Al3ZnSr3Si2 (P-62m); PBEsol; C44 51.71 GPa; isotropic Poisson ratio (VRH) 0.234; longitudinal sound velocity v_l (polycrystalline) 5.177 km s⁻¹; polycrystalline transverse sound velocity 3.051 km s⁻¹; Debye temperature from elastic wave velocities 356.8 K